First-principles data

formula; symmetry; case; theory; remark; result
AlB3N4; Amm2; neutral B vacancy defect (Vac_B) (site 1 of 2), supercell size: 48 atoms; TPSS; -; "total magnetic moment per cell 3 Bohr magnetons; highest spin magnetic moment among all atomic sites 0.493 Bohr magnetons"
rutile TiO2; P42/mnm; F on the O site (F_O), sublattice concentration 1/16; WC; doubtful; "total magnetic moment per cell 0.275 Bohr magnetons; highest spin magnetic moment among all atomic sites 0.047 Bohr magnetons"
Y3ScO6; R3; Hf on the Y site (Hf_Y) (site 2 of 3), sublattice concentration 1/9; PW91; doubtful; "total magnetic moment per cell 1 Bohr magnetons; highest spin magnetic moment among all atomic sites 0.294 Bohr magnetons"
ordered W0.25Mo0.75Se0.75Te1.25; P3m1; neutral Se vacancy defect (Vac_Se) (site 3 of 3), supercell size: 36 atoms; rev-vdW-DF2; doubtful; "total magnetic moment per cell 0.118 Bohr magnetons; highest spin magnetic moment among all atomic sites 0.032 Bohr magnetons"
ordered Ga0.75Al0.25N; P-43m; neutral Al vacancy defect (Vac_Al), supercell size: 32 atoms; DFT-PBE; -; "total magnetic moment per cell 3 Bohr magnetons; highest spin magnetic moment among all atomic sites 0.463 Bohr magnetons"
ordered In0.5Ga0.5S; P-3m1; As on the S site (As_S) (next to 3 Ga), x_As = 25%; PBE+D3(BJ); doubtful; "total magnetic moment per cell 0.172 Bohr magnetons; highest spin magnetic moment among all atomic sites 0.035 Bohr magnetons"
MnVO4; Cmmm; neutral Mn-on-vanadium antisite (Mn_V), supercell size: 24 atoms; hybrid DFT (HSE06); -; "total magnetic moment per cell 18 Bohr magnetons; highest spin magnetic moment among all atomic sites 2.662 Bohr magnetons"
ordered Mg0.5Cd0.5In2O4; F-43m; neutral Mg-on-In antisite (Mg_In), supercell size: 28 atoms; DFT (r2SCAN); -; "total magnetic moment per cell 1 Bohr magnetons; highest spin magnetic moment among all atomic sites 0.162 Bohr magnetons"
ordered Mg0.25Zn0.75O; Pmm2; N on the O site (N_O) (next to 2 Mg and 2 Zn), x_N = 6.25%; DFT-PBE; doubtful; "total magnetic moment per cell 1 Bohr magnetons; highest spin magnetic moment among all atomic sites 0.564 Bohr magnetons"
In8O11N; P1; pair in the middle configuration; DFT (r2SCAN); -; "total magnetic moment per cell 2 Bohr magnetons; highest spin magnetic moment among all atomic sites 0.676 Bohr magnetons"
Ag3Na5O4; I4/mmm; neutral Na vacancy defect (Vac_Na) (10-fold site), supercell size: 24 atoms; DFT-PBE; -; "total magnetic moment per cell 0.998 Bohr magnetons; highest spin magnetic moment among all atomic sites 0.223 Bohr magnetons"
SnGe15; P3m1; neutral Ge vacancy (site 3 of 15), 48-atom cell; AM05; -; "total magnetic moment per cell 0.004 Bohr magnetons; highest spin magnetic moment among all atomic sites 0.000 Bohr magnetons"
Al8As7Bi; Pmm2; neutral Al-on-As antisite (Al_As) (site 3 of 5), supercell size: 32 atoms; DFT-PBE; doubtful: the moment doesn't fit the electron count, so bands are partly filled on this k-mesh; "total magnetic moment per cell 0.666 Bohr magnetons; highest spin magnetic moment among all atomic sites 0.046 Bohr magnetons"
cubic perovskite KMnF3; Pm-3m; Al substituting for Mn, 1 in 8; DFT-PBEsol; doubtful: the moment doesn't fit the electron count, so bands are partly filled on this k-mesh; "total magnetic moment per cell 4.52 Bohr magnetons; highest spin magnetic moment among all atomic sites 4.469 Bohr magnetons"
K2PdCl4; P4/mmm; Sb on the Pd site (Sb_Pd), sublattice concentration 1/4; SCAN; -; "total magnetic moment per cell 1 Bohr magnetons; highest spin magnetic moment among all atomic sites 0.324 Bohr magnetons"
ordered Zr0.75Ti0.25O2; I-42m; Nb on the Zr site (Nb_Zr) (8-fold site), sublattice concentration 1/12; DFT-PBEsol; -; total magnetic moment per cell 0.998 Bohr magnetons